Simulation summary

## ordered W0.75Mo0.25Se2 in Imm2, orthorhombic, +1% biaxial strain in the (001) plane
CHGNet 0.3.0+D3(BJ) (machine-learned potential) results
E_strained − E_unstrained: 1.276 meV atom⁻¹
average in-plane stress (tensile positive): 1.003 GPa

## ordered PbSe0.5Te0.5 in R-3m, rhombohedral, -1% biaxial strain in the (0001) plane
DFT (LDA) results
E_strained − E_unstrained: 1.463 meV atom⁻¹
average in-plane stress (tensile positive): -0.803 GPa

## La2SSe2 in P-6m2, -1.5% biaxial strain in the (10-10) plane, other dimensions held
PET-OMat-S+D3(BJ) (machine-learned potential) results
E_strained − E_unstrained: 5.396 meV atom⁻¹
average in-plane stress (tensile positive): -1.763 GPa

## wurtzite AlN in P63mc, -0.5% uniaxial strain along [1-100]
PET-OMAD-S (machine-learned potential) results
E_strained − E_unstrained: 0.262 meV atom⁻¹
uniaxial stress (tension positive): -1.588 GPa

## ZrS (zirconium monosulfide) in P4/nmm, tetragonal, +1% biaxial strain in the (100) plane
PET-MAD-S 1.6 (machine-learned potential) results
E_strained − E_unstrained: 1.853 meV atom⁻¹
average in-plane stress (tensile positive): 1.371 GPa

## CoPt2Cu2 in R3m, -1.5% uniaxial strain along [11-20]
EAM (force field) results
E_strained − E_unstrained: 1.276 meV atom⁻¹
uniaxial stress (tension positive): -2.233 GPa

## ordered Sn0.25Si0.25Ge0.5 in I-42d, tetragonal, -1.5% biaxial strain in the (001) plane
PET-OMAD-S (machine-learned potential) results
E_strained − E_unstrained: 3.088 meV atom⁻¹
average in-plane stress (tensile positive): -1.374 GPa

## yttrium gallium aluminum nitride (YGaAlN3) in Cm, monoclinic, -1.5% uniaxial strain along [100]
MACE-MPA-0 (machine-learned potential) results
E_strained − E_unstrained: 1.526 meV atom⁻¹
uniaxial stress (tension positive): -2.480 GPa

## ordered W0.5Mo0.5N in P3m1, trigonal, -0.75% biaxial strain in the (11-20) plane
SevenNet-0 (machine-learned potential) results
E_strained − E_unstrained: 1.514 meV atom⁻¹
average in-plane stress (tensile positive): -2.440 GPa

## Ag-In-Bi compound AgInBi2 in Immm, orthorhombic, +1% biaxial strain in the (001) plane
PET-OMAD-S (machine-learned potential) results
E_strained − E_unstrained: 0.867 meV atom⁻¹
average in-plane stress (tensile positive): 0.481 GPa

## ScTaO4 in P21/c, -1.2% biaxial strain in the (001) plane
PET-OMat-S (machine-learned potential) results
E_strained − E_unstrained: 3.241 meV atom⁻¹
average in-plane stress (tensile positive): -3.572 GPa

## Ru-Fe-Sn compound Ru2FeSn in Fm-3m, cubic, +1.2% biaxial strain in the (001) plane
SevenNet-l3i5 (machine-learned potential) results
E_strained − E_unstrained: 1.625 meV atom⁻¹
average in-plane stress (tensile positive): 1.482 GPa

## InGaO3 in R32, -1.2% biaxial strain in the (0001) plane
RPBE results
E_strained − E_unstrained: 3.632 meV atom⁻¹
average in-plane stress (tensile positive): -4.020 GPa

## ScAlO3 (scandium orthoaluminate) in R3m, rhombohedral, -2% uniaxial strain along [11-20]
PET-MAD-S 1.6 (machine-learned potential) results
E_strained − E_unstrained: 3.111 meV atom⁻¹
uniaxial stress (tension positive): -4.888 GPa

## Sn2GeC in I212121, orthorhombic, +3.6% biaxial strain in the (001) plane, other dimensions held
DFT (PBEsol) results
E_strained − E_unstrained: 27.23 meV atom⁻¹
average in-plane stress (tensile positive): 5.486 GPa

## rutile germanium(IV) oxide, -2% biaxial strain in the (001) plane
revTPSS results
E_strained − E_unstrained: 16.56 meV atom⁻¹
average in-plane stress (tensile positive): -8.592 GPa